Y2O2Se [P-3m1], As on Se's site by r2SCAN, against HSE06's band edges → E_A − E_V of the dopant 1.20 eV, deepest defect level measured from the nearest band edge 1.20 eV
Hf9Mg6N16 [#111] by HSE06 → heat of formation -1.56 eV/atom